Simulation summary

| crystal | system | functional | q<sub>Hirshfeld</sub>(Al) [e] | Hirshfeld charge on the propyl ligand [e] | q<sub>Hirshfeld</sub> per Cl atom [e] |
|---|---|---|---|---|---|
| gaseous Al(nPr)Cl2 | name: dichloro(propyl)aluminium | ωB97X-D3(BJ) | 0.52 | -0.08 | -0.22 |